Simulation summary

[PBEsol + Landauer transport] P substituting for Al at the Σ5 (210)[001] symmetric tilt grain boundary in CsCl-type RuAl, 2.51 solute atoms per nm² (remark: the same calculation in r2SCAN missed its lab check on pure metals' clean boundaries; may not be converged): specific resistance added to the clean boundary's = 0.45 fΩ m², specific resistance = 2.15 fΩ m², mean electron reflection probability = 74.3 %, Landauer conductance per area = 0.3450 ×10¹⁵ S/m²